Calculations on a pair made of Zn-site Na and O-site N in ZnO (charge +2, spin 1, about C1 symmetry, nucleus: Zn with 3 O at 1.93 Å and 1 N at 2.08 Å, 2.08 Å from the atom with the most spin) with DFT-HSE06 yield a quadrupole coupling eQVzz/h of ⁶⁷Zn of 31.1 MHz, a field-gradient asymmetry η of 0.15, a net spin on the atom (in its Voronoi cell) of 0.051 electrons, a net s spin on the atom (in its PAW sphere) of 0.004 electrons, a net p spin on the atom (in its PAW sphere) of 0.020 electrons and a net d spin on the atom (in its PAW sphere) of 0.023 electrons.